DFT results

According to HSE06, an oxygen divacancy in β-Ga2O3 in C2/m (charge +1, spin 1/2, on the O site with 3 Ga at a mean 1.91 Å and the O site with 3 Ga at a mean 1.87 Å, about C1 symmetry, nucleus: Ga with 2 O at 1.90 to 1.92 Å and 1 Ga at 2.56 Å, with the most spin) (remark: this charge is never the stable one; the isotropic part lacks core polarization) has an A_iso(⁶⁹Ga) of 313 MHz and a b(⁶⁹Ga) (axial hf term, A∥ = a + 2b) of 67.1 MHz.
At the r²SCAN on HSE06 geometries level, F on N's site next to Mn on Ga's site in wurtzite GaN in P63mc (charge +1, spin 5/2, about Cs symmetry, nucleus: Ga with 4 N at 1.92 to 1.96 Å, 3.12 Å from the atom with the most spin, mean of 2 alike) (remark: the isotropic part lacks core polarization; in a test radical the isotropic part was over 25% off the all-electron value) shows an A_iso(⁶⁹Ga) of 9.24 MHz and a b(⁶⁹Ga) (axial hf term, A∥ = a + 2b) of 0.66 MHz.
At the PBEsol on HSE06 geometries level, Pd on Ga's site in zinc-blende GaAs in F-43m (charge 0, spin 3/2, about Td symmetry, nucleus: Ga with 4 As at 2.45 Å, 6.94 Å from the atom with the most spin, mean of 12 alike) (remark: the ground state is unsure; the isotropic part lacks core polarization) shows an A_iso(⁶⁹Ga) of -2.22 MHz and a b(⁶⁹Ga) (axial hf term, A∥ = a + 2b) of -0.07 MHz.